Q: What does r²SCAN give for SnTi2Zr in P42/mmc?
A: The net magnetic moment is 0.0 μB per atom.

Task: estimate the r²SCAN+D4 result for Pt2BrCl3 in P1.
Answer: net magnetic moment 0.0 μB per atom

Q: What does r²SCAN give for GdI5TeTi in P1?
A: The net magnetic moment is 0.9 μB per atom.

Task: estimate the r²SCAN+rVV10 result for AgITe2 in P21.
Answer: net magnetic moment 0.0 μB per atom

Q: What does r²SCAN give for Ba2HfO6Re in Pmma?
A: The net magnetic moment is 0.0 μB per atom.

Task: estimate the r²SCAN result for Ca12Cu5Mg2 in Imm2.
Answer: net magnetic moment 0.0 μB per atom

Task: estimate the r²SCAN result for AlNaO2 in Fd-3m.
Answer: net magnetic moment 0.0 μB per atom

Q: What does PBE give for α-MnS in Fm-3m?
A: The net magnetic moment is 2.5 μB per atom.

Task: estimate the r²SCAN result for F6HgTh in P-6m2.
Answer: net magnetic moment 0.0 μB per atom

Task: estimate the r²SCAN result for CdZnNCl in Pnma.
Answer: net magnetic moment 0.0 μB per atom

Task: estimate the PBE0 result for ClHeNa in F-43m.
Answer: net magnetic moment 0.0 μB per atom

Task: estimate the r²SCAN result for CoIr5 in P4/nmm.
Answer: net magnetic moment 0.0 μB per atom